Calculated properties

crystal, system, theory, remark, result
cleavage of the Si-N bond in Si(NH2)F2-N(SiH3)2 (Si3N4 cluster model) by aqueous HF in the presence of H3PO4, "3 more waters included explicitly, 1 mol dm⁻³ etchant with its components already associated, proceeds associatively", ωB97M-V/SMD//B3LYP-D4, "this method missed its lab check; no saddle was found, so a constrained structure stands in for it; in ωB97M-V/SMD it lies below a neighboring minimum, so is no barrier from that side", "Gibbs energy of the first transition state relative to the separated reactants (Si-F forms, 25 °C) 26.8 kJ/mol"
"aqueous cleavage of the Si-C bond of SiF3-C≡CH (a cluster model of a low-k film, as made or after a plasma) by OH⁻", "3 added explicit waters, c(etchant) = 1 mol/L, along the associative path", DLPNO-CCSD(T)/CBS//B3LYP-D4 plus ωB97M-V/SMD solvation, "this method missed its lab check; no saddle was found, so a constrained structure stands in for it", "Gibbs energy of the first transition state relative to the separated reactants (Si-O forms and H transfer, 25 °C) 36.0 kJ/mol"
the aqueous oxidation of the Si-Si bond of SiHF2-SiH3 (a cluster model of silicon) by ClO⁻, "3 further explicit waters, etchant at 1 mol/L, multistep oxidation", ωB97M-V/SMD//B3LYP-D4, this method missed its lab check; the vibrations don't confirm a saddle, "Gibbs energy of the first transition state relative to the separated reactants (Si-O forms, 25 °C) 29.1 kJ/mol"
aqueous cleavage of the Si-Si bond of SiF3-SiH2PH2 (a cluster model of phosphorus-doped silicon) by OH⁻, "3 added explicit waters, c(etchant) = 1 mol/L, along the associative path", PBE0-D3(BJ)/SMD//B3LYP-D4, "this method missed its lab check; no saddle was found, so a constrained structure stands in for it", "Gibbs energy of the first transition state relative to the separated reactants (Si-O forms and H transfer, 25 °C) 44.8 kJ/mol"
reaction of H3PO4 with Si(OH)3–OSiH3 (model compound for SiO2) that cleaves the Si–O linkage in aqueous solution, "4 added explicit waters, c(etchant) = 1 mol/L, along the associative path", r2SCAN-D4/SMD//B3LYP-D4, "this method missed its lab check; in ωB97M-V/SMD it lies below a neighboring minimum, so is no barrier from that side", "Gibbs energy of the first transition state relative to the separated reactants (Si-O forms and H transfer, 25 °C) 48.5 kJ/mol"
reaction of HCl with GaCl2(H2O)–NH2 (model compound for GaN) that cleaves the Ga–N linkage in aqueous solution, "via initial addition of the incoming ligand to the metal, 1 M etchant as a preformed complex, 3 added explicit waters", ωB97M-V/SMD//B3LYP-D4, this method missed its lab check; includes the metal's uptake of water; the metal may hold too few waters, "Gibbs energy of the first transition state relative to the separated reactants (Ga-Cl forms, 25 °C) 6.5 kJ/mol; Gibbs energy of the second transition state relative to the separated reactants (Ga-N breaks and H transfer, 25 °C) 27.7 kJ/mol"
reaction of HF with Ge(SiH3)(OH)F–SiH3 (model compound for SiGe) that cleaves the Ge–Si linkage in aqueous solution, "3 added explicit waters, c(etchant) = 1 mol/L, along the associative path", PBE0-D3(BJ)/SMD//B3LYP-D4, "this method missed its lab check; in ωB97M-V/SMD it lies below a neighboring minimum, so is no barrier from that side", "Gibbs energy of the first transition state relative to the separated reactants (Ge-F forms and H transfer, 25 °C) 29.1 kJ/mol"
the aqueous oxidation of the Si-Ge bond of Si(OH)2F-GeH3 (a cluster model of SiGe) by HO2⁻, "3 further explicit waters, etchant at 1 mol/L, multistep oxidation", ωB97M-V/SMD//B3LYP-D4, this method missed its lab check; the vibrations don't confirm a saddle, "Gibbs energy of the first transition state relative to the separated reactants (Si-O forms, 25 °C) 12.8 kJ/mol"